Q: What does r²SCAN+rVV10 give for the reaction P2(g) → P2* (adsorption of a growth species) on bare GaAs(001)-c(4×4)α (surface supercell of 1.28 nm²) (remark: not checked against measurements)?
A: The E_ads (negative for exothermic adsorption) is -1.22 eV.